compound; symmetry; case; theory; remark; conduction band minimum below the vacuum level [eV]
(112̄0)-oriented AlBN₂ surface; P3m1, trigonal; 8.6-Å-thick slab; PBEsol+D3(BJ); -; 2.46
ZrSSe; P3m1, trigonal; 2D sheet, thickness 1 layer; LDA; doubtful; 5.37